Simulation summary

compound & symmetry & case & method & result \\
\hline
AgInSn$_{3}$ & C2/m & - & LDA & average DOS within approximately ±0.2 eV of the Fermi level 0.456 states/eV per atom \\
YNi$_{2}$CuGa$_{4}$ & R-3m & - & N12 & average DOS within approximately ±0.2 eV of the Fermi level 0.417 states/eV per atom \\
RuIr$_{5}$ & P4/mmm & (1 1 0) slab, 3.8 Å slab & PBEsol & average DOS within approximately ±0.2 eV of the Fermi level 1.841 states/eV per atom \\
Ni3Cu4 & C2/m & (001) surface, 10.4 Å film & PBEsol & average DOS within approximately ±0.2 eV of the Fermi level 1.034 states/eV per atom; spin polarization near E$_{F}$ -32.99 %; maximum spin magnetic moment on a single atom 0.348 μ_B \\
W$_{3}$Mo$_{2}$Ge$_{2}$Si$_{8}$ & C2/m & (1 1 0) slab, 7.8 Å slab & HSE06 & average DOS within approximately ±0.2 eV of the Fermi level 0.296 states/eV per atom \\
Mg$_{4}$Y$_{5}$Zn & P4/mmm & (1 1 0) slab, 10.3 Å slab & HSE12 & average DOS within approximately ±0.2 eV of the Fermi level 0.897 states/eV per atom \\
Sc$_{4}$IrCo$_{2}$ & R-3m & - & vdW-DF-cx & average DOS within approximately ±0.2 eV of the Fermi level 0.644 states/eV per atom \\
ZrNb2Mo2 & Cmcm & (001) surface, 9.3 Å film & BEEF-vdW & average DOS within approximately ±0.2 eV of the Fermi level 1.188 states/eV per atom \\
Nb$_{2}$MoGe$_{6}$ & C222 & - & PBEsol & average DOS within approximately ±0.2 eV of the Fermi level 0.353 states/eV per atom; Hill-averaged shear modulus G$_{H}$ 119.9 GPa; Young's modulus (Voigt–Reuss–Hill average) 289.6 GPa; VRH Poisson's ratio 0.208; aggregate compressional wave velocity V$_{P}$ 6.174 km s⁻¹; transverse wave speed c$_{T}$ in a polycrystalline solid 3.750 km s⁻¹ \\
Mn$_{3}$N & P-6m2 & (11-20) slab, 5.1 Å slab & HSE06 & average DOS within approximately ±0.2 eV of the Fermi level 0.198 states/eV per atom; spin polarization near E$_{F}$ 48.03 % \\
Sc$_{4}$NbCo$_{5}$ & P4/mmm & - & PBEsol & average DOS within approximately ±0.2 eV of the Fermi level 0.673 states/eV per atom; spin polarization near E$_{F}$ 30.55 %; Hill-averaged shear modulus G$_{H}$ 57.58 GPa; Young's modulus (Voigt–Reuss–Hill average) 150.8 GPa; elastic modulus C$_{11}$ 212.0 GPa; elastic modulus C$_{12}$ 102.1 GPa \\
U$_{2}$PN$_{2}$ & P-3m1 & (11-20) slab, 5.6 Å slab & PBEsol & average DOS within approximately ±0.2 eV of the Fermi level 1.730 states/eV per atom; spin polarization near E$_{F}$ 79.01 % \\